rutile GeO2 [P4_2/mnm, no. 136], Cr_i diffusion, path: the lowest for long-range travel along one line, charge +3
functional: HSE
remark: a rival form or path lies close; the supercell may bias an open shell's anisotropy; not checked against measurements
dE_m/dε for in-plane biaxial strain, (001) plane (ε > 0 in tension): 134 meV/%
lowest (signed) strain coefficient of the migration energy among orientations, under uniaxial tension along [100]: -95 meV/%
maximum strain derivative of the migration barrier over orientations, uniaxial stress along [100] (tensile strain positive): 169 meV/%

CaF2 [Fm-3m], Cr migration by the interstitial mechanism, path: the lowest for long-range travel, charge +1
functional: GGA-PBEsol
remark: depends on the cell's size; the supercell may bias an open shell's anisotropy; not checked against measurements
biaxial strain sensitivity of the activation energy for migration, (001) plane, tension positive, signed minimum over orientations: -110 meV/%
dE_m/dε for in-plane biaxial strain, (001) plane (ε > 0 in tension, max. over orientations): -84 meV/%
lowest (signed) strain coefficient of the migration energy among orientations, under uniaxial tension along [110]: -111 meV/%
maximum strain derivative of the migration barrier over orientations, uniaxial stress along [110] (tensile strain positive): 68 meV/%